Simulation summary

A neutral Ga-on-Al antisite (site 3 of 3) in GaAl₅As₆ in Pmm2 (24-atom simulation cell) was studied in HSE06@PBE, where its computed largest energy gap near the Fermi level equals 2.054 eV and its computed E_gap (HOMO-LUMO) equals 2.054 eV. Within r²SCAN+rVV10, substitutional Ru on the Fe site in Mg₂Fe₃P in R3̄m (1/12 substitution) (remark: not the ground state) is found to have a density of states within about 0.4 eV of the Fermi energy of 0.594 states/eV per atom, a spin polarization P close to the Fermi level of -39.74 %, a total spin moment ms of the cell of 23.02 μB and a maximum local spin moment of 2.337 μB.